Simulation summary

With LAK on r²SCAN geometries, we obtain for a Ga atom (bonded to 5 O at 1.84 to 2.35 Å) in amorphous oxide with a metal composition of In:Ga:Zn = 3:2:1 (no defects, quench #4) (remark: such values missed their lab check; a learned potential made the glass) a quadrupole coupling C_Q of ⁷¹Ga of 23.4 MHz.
Calculations on a Ga atom (bonded to 4 O at 1.81 to 1.89 Å) in amorphous In-Ga oxide (In:Ga = 2:1) (defect-free, quenched sample 8) with r²SCAN with semicore states (remark: such values missed their lab check; a learned potential made the glass) yield a quadrupole coupling C_Q of ⁷¹Ga of 23.9 MHz.
With LAK on r²SCAN geometries, we obtain for a Ga atom (bonded to 4 O at 1.85 to 1.87 Å) in glassy Ga$_{2}$O$_{3}$ (no defects, quench #8) (remark: such values missed their lab check; a learned potential made the glass) a quadrupole coupling C_Q of ⁷¹Ga of 12.7 MHz.
With HSE06 on r²SCAN geometries, we obtain for a Ga atom (bonded to 5 O; to 4 O without the defect; 3.46 Å from the defect) at interstitial H (charge +1; as a hydroxyl; nearest metals Ga at 2.3 Å, Ga at 2.7 Å, In at 2.7 Å, Ga at 2.8 Å and Ga at 2.9 Å) in amorphous In-Ga oxide (In:Ga = 1:2) (remark: such values missed their lab check; a learned potential made the glass; includes a lasting rearrangement of the glass) a quadrupole coupling C_Q of ⁷¹Ga of -12.1 MHz.
Calculations on a Ga atom (bonded to 5 O; 3.74 Å from the defect) at interstitial H (charge -1; as H on metal; nearest metals Zn at 1.8 Å, In at 1.9 Å, Ga at 2.9 Å, Zn at 2.9 Å and In at 3.1 Å) in amorphous In-Ga-Zn oxide (In:Ga:Zn = 1:4:1) with HSE06 on r²SCAN geometries (remark: such values missed their lab check; a learned potential made the glass; usually not the lowest form at this charge) yield a quadrupole coupling C_Q of ⁷¹Ga of -12.3 MHz.
With r²SCAN with semicore states, we obtain for a Ga atom (bonded to 4 O at 1.82 to 1.86 Å) in non-crystalline In-Ga oxide of metal composition In:Ga = 1:5 (no defects, quench #6) (remark: such values missed their lab check; a learned potential made the glass) a quadrupole coupling C_Q of ⁷¹Ga of 12.5 MHz.
Calculations on a Ga atom (bonded to 4 O; 2.43 Å from the defect) at interstitial H (charge +1; as a hydroxyl; nearest metals Zn at 2.2 Å, Zn at 2.4 Å, Ga at 2.4 Å, In at 2.7 Å and Zn at 2.8 Å) in amorphous oxide with a metal composition of In:Ga:Zn = 1:3:6 with r²SCAN (remark: such values missed their lab check; a learned potential made the glass) yield a quadrupole coupling C_Q of ⁷¹Ga of 9.4 MHz and a field-gradient asymmetry η of 0.61.
With LAK on r²SCAN geometries, we obtain for a Ga atom (bonded to 4 O at 1.82 to 1.89 Å) in amorphous oxide with a metal composition of In:Ga:Zn = 2:1:3 (no defects, quench #4) (remark: such values missed their lab check; a learned potential made the glass) a quadrupole coupling C_Q of ⁷¹Ga of 18.3 MHz.